compound & case & functional & remark & IAO-derived net atomic charge q(F) in the ground state [e] \\
\hline
Al$_{2}$O$_{3}$-covered, arsenic-terminated In$_{0.5}$Ga$_{0.5}$As(001) & added F atom (bonded to 1 Al at 1.77 Å; 0.5 Å into the amorphous Al2O3 from the interface) at an As dangling bond (backed by one Al, one Ga and one In) with added F (charge -2; 0.1 Å into the In0.5Ga0.5As from the interface) in a stack & HSE & one small model of the interface; the alloy is an ordered stand-in; the passivant doesn't stay bonded at the defect; the defect has rebonded away from its first site & -0.55 \\